Calculated properties

Task: estimate the ensemble Monte Carlo (on r²SCAN's valleys corrected by HSE06) result for RbK₂Ag₃Sb₂ in R3̄m (bands: hse06, direction: fastest, kelvin: 300, field: 100, length: 50).
Answer: electron drift mobility in the field direction from Monte Carlo simulation 280 cm²/Vs